According to r²SCAN+rVV10, CIPS (copper indium thiophosphate) [Cc, No. 9] has a bulk elastic modulus of 34 GPa.
At the r²SCAN+rVV10 level, CsLiF2 [C2/c] shows a bulk elastic modulus of 36 GPa.
At the r²SCAN+U level, olivine MgNiSiO4 shows a bulk elastic modulus of 149 GPa.
At the r2SCAN level, YGe3 [Cmcm] shows a bulk elastic modulus of 81 GPa.
At the r2SCAN level, TbS [Fm-3m] shows a bulk elastic modulus of 104 GPa.
According to r2SCAN, Li7NbO6 [P1, No. 1] has a bulk elastic modulus of 99 GPa.
At the r²SCAN+rVV10 level, Pb2EuI6 [R-3m, No. 166] shows a bulk elastic modulus of 14 GPa.
According to r²SCAN+rVV10, Ga4Sb3P [P-43m] has a bulk elastic modulus of 62 GPa.
At the r²SCAN+rVV10 level, Ag2MgSiSe4 [I-4, No. 82] shows a bulk elastic modulus of 55 GPa.
At the r²SCAN+rVV10 level, CaSb2Te4 [R-3m] shows a bulk elastic modulus of 32 GPa.
At the r2SCAN level, Mg2MnF6 [P42/mnm] shows a bulk elastic modulus of 102 GPa.
According to r²SCAN+rVV10, Mg3CdO4 [Pmn21] has a bulk elastic modulus of 122 GPa.
According to r2SCAN, Zr2Ag [I4/mmm, No. 139] has a bulk elastic modulus of 107 GPa.
At the r2SCAN level, Sc5S2 [C2/c] shows a bulk elastic modulus of 76 GPa.
At the r2SCAN level, Cr4GeSe8 [F-43m, No. 216] shows a bulk elastic modulus of 54 GPa.
At the r2SCAN level, CuIn2Se3I [Cm, No. 8] shows a bulk elastic modulus of 33 GPa.
At the r²SCAN+rVV10 level, Pb2As3O6Br [P21/m, No. 11] shows a bulk elastic modulus of 33 GPa.
According to r2SCAN, Cu2InAlSe4 [I-4, No. 82] has a bulk elastic modulus of 66 GPa.
According to r2SCAN, Li2Ca2Ta3O10 [I4/mmm, No. 139] has a bulk elastic modulus of 129 GPa.
At the r2SCAN level, YIr2Si2 [I4/mmm, No. 139] shows a bulk elastic modulus of 188 GPa.
At the r2SCAN level, TiRh2 [Pnma, No. 62] shows a bulk elastic modulus of 231 GPa.
According to r2SCAN, ZrNb2C2 [Immm, No. 71] has a bulk elastic modulus of 204 GPa.
At the r²SCAN+rVV10 level, Ga2Se5 [C2/m, No. 12] shows a bulk elastic modulus of 24 GPa.
According to r2SCAN, Sr2Ga3Sn [Fmmm, No. 69] has a bulk elastic modulus of 46 GPa.